Simulation summary

When Rb$_{3}$Ag(CN)$_{2}$ (P-3m1) is calculated with DFT (r2SCAN), the ΔH$_{f}$ is -0.18 eV atom⁻¹.

When Li2MnI4 (I-42m) is calculated with r2SCAN+U, the ΔH$_{f}$ is -1.15 eV atom⁻¹.

When TbRuGe (Pnma) is calculated with DFT (PBE), the ΔH$_{f}$ is -0.69 eV atom⁻¹.

We ran r2SCANh on TiO2(B) (C2/m) and found that its ΔH$_{f}$ is -3.37 eV atom⁻¹. Measurements on TiO2 (orthorhombic) find a formation enthalpy of -912 kJ/mol (293 K).

We ran r2SCAN+rVV10 on BeGeAs$_{2}$ (I-42d) and found that its ΔH$_{f}$ is -0.24 eV atom⁻¹.

When CaIr$_{3}$GaGe (P-6m2) is calculated with DFT (r2SCAN), the ΔH$_{f}$ is -0.55 eV atom⁻¹.

When Li$_{2}$MgGe (Fm-3m) is calculated with DFT (r2SCAN), the ΔH$_{f}$ is -0.30 eV atom⁻¹.

When manganese dibromide (MnBr$_{2}$) (P-3m1) is calculated with r2SCAN+U+rVV10, the ΔH$_{f}$ is -1.26 eV atom⁻¹. Experiment gives it a formation enthalpy of -96 kcal/mol (298 K).

When NaLaAs$_{2}$ (P2$_{1}$/m) is calculated with hybrid DFT (HSE06), the ΔH$_{f}$ is -1.00 eV atom⁻¹.

When Tl2TaF6 (F-43m) is calculated with DFT (r2SCAN), the ΔH$_{f}$ is -2.58 eV atom⁻¹.

We ran r2SCAN+U on K$_{2}$CoCl$_{2}$F$_{4}$ (C2/m) and found that its ΔH$_{f}$ is -2.08 eV atom⁻¹.

When K$_{3}$Pt$_{4}$Sn$_{4}$ (I-43m) is calculated with DFT (PBE), the ΔH$_{f}$ is -0.44 eV atom⁻¹.